First-principles data

Within DFT (PBE), Ba3SrRu2O9 (space group P-3m1) is found to have a density of states within about 0.4 eV of the Fermi level of 0.552 states/eV per atom and a spin polarisation near the Fermi level of 14.27 %.
As<sub>8</sub>Hf<sub>3</sub>Si<sub>3</sub> (space group C2) was studied in PET-OMat-S+D3(BJ) (machine-learned potential), where its shear modulus (Hill average) equals 29.56 GPa, its Young's modulus (Hill average) equals 77.33 GPa, its Poisson's ratio (Hill average) equals 0.308, its longitudinal speed of sound in a polycrystal equals 3.997 km/s, its transverse speed of sound in a polycrystal equals 2.105 km/s and its elastic Debye temperature equals 251.3 K.